## tetragonal HgCdTe2(100) [zincblende (110)] on a tetragonal PtS(110) substrate
r2SCAN+rVV10 with HSE06 band edges results
valence offset (film less substrate): 0.36 eV
conduction offset (film less substrate): -0.77 eV

## hexagonal LiO(10-12)/tetragonal AgLaOS(001) stack
r2SCAN+rVV10 results
work of separation: 0.97 J/m²
shortest distance across: 2.30 Å
interface dipole: -1.15 eV

## triclinic In4Sn3O12(001) covered by face-centered cubic Ag(110)
r2SCAN+rVV10 with HSE06 band edges results
remark: this method failed a lab check: a barrier's change between two metals on one substrate
electron barrier: -0.19 eV
hole barrier: 2.97 eV

## Pnma SrSnO3(010) on Fm-3m PbS(100)
r2SCAN+rVV10 with HSE06 band edges results
valence offset (film less substrate): -2.78 eV

## ZrO2 with a crystalline MoNb overlayer
DFT-r2SCAN results
remark: a learned potential made the glass
work function of the parted electrode: 4.471 eV
unrelaxed work of separation: 2.847 J/m²

## orthorhombic GeS(100) covered by orthorhombic LaRh(010)
r2SCAN+rVV10 with HSE06 band edges results
remark: this method failed a lab check: a barrier's change between two metals on one substrate
electron barrier: 0.78 eV
hole barrier: 0.91 eV

## Mo(110) on Ga2O3(01−12) (corundum structure)
r2SCAN+rVV10 results
remark: the interface didn't stay intact; this method failed a lab check: a work of adhesion's change between two substrates
work of separation: 2.63 J/m²
work of adhesion (at most twice the metal's surface energy): 2.63 J/m²
contact angle: 103 degrees

## rhombohedral Sr3P2O8(0001) covered by hexagonal Ru(0001)
r2SCAN+rVV10 with HSE06 band edges results
remark: this method failed a lab check: a barrier's change between two metals on one substrate
electron barrier: 4.48 eV
hole barrier: 3.06 eV

## largely disordered CdHf on amorphous ZrO2 with 2 O/nm² between them
DFT-r2SCAN results
remark: a learned potential made the glass
work function of the parted electrode: 3.968 eV
unrelaxed work of separation: 4.181 J/m²

## tetragonal MnGa(001)/tetragonal ThOS(001) stack
r2SCAN+rVV10 results
remark: this method failed a lab check: work of separation
work of separation: 1.74 J/m²

## hexagonal VP(10-10)/hexagonal Ru(10-10) stack
r2SCAN+rVV10 results
work of separation: 4.30 J/m²
shortest distance across: 2.21 Å
contact potential: 0.01 eV

## LaIr2 on diamond(001)
DFT-r2SCAN results
interface energy: 4.55 J/m²

## Sc2Sb/GaN(000-1) metal-semiconductor junction
r2SCAN with HSE06 band edges results
remark: this method failed its lab check
electron barrier: -0.07 eV
hole barrier: 3.23 eV

## ZrO2 with a crystalline Tc overlayer, with 4.5 interfacial O atoms per nm²
r2SCAN with HSE06 band edges results
remark: a learned potential made the glass; doubtful
hole barrier: 3.522 eV

## monoclinic B4C(010) on an orthorhombic ThS2(100) substrate
r2SCAN+rVV10 with HSE06 band edges results
valence offset (film less substrate): 0.11 eV
conduction offset (film less substrate): 2.24 eV

## CsCl-type PrCd(100)/chalcopyrite-type CuPN2(101) stack
r2SCAN+rVV10 results
shortest distance across: 2.33 Å
interface dipole: -1.74 eV

## Fm-3m Al(110) on Pnma LaScO3(100)
r2SCAN+rVV10 results
shortest distance across: 1.78 Å
interface dipole: 1.14 eV

## Cr3Si/CdZnTe2(001) metal-semiconductor junction
DFT-r2SCAN results
interface energy: 1.73 J/m²

## VAu2/diamond(111) metal-semiconductor junction
r2SCAN with HSE06 band edges results
remark: this method failed its lab check
electron barrier: 3.72 eV
hole barrier: 1.57 eV

## NiSb on 6H-SiC(000-1)
DFT-r2SCAN results
interface energy: 1.51 J/m²

## a-SiO2/predominantly crystalline HfO2 with an oxide dipole layer of Mo
r2SCAN with HSE06's opening results
remark: a learned potential made the glass
calculated slab gap: 2.986 eV

## bcc Nb(110)/tetragonal PrOBr(001) stack
r2SCAN+rVV10 results
remark: this method failed a lab check: work of separation
work of separation: 0.57 J/m²

## cubic VH2(111)/trigonal GeO2(10-11) stack
r2SCAN+rVV10 results
shortest distance across: 1.76 Å

## orthorhombic In4Se3(010) on an orthorhombic SiSe2(010) substrate
r2SCAN+rVV10 with HSE06 band edges results
valence offset (film less substrate): 1.59 eV
conduction offset (film less substrate): -0.44 eV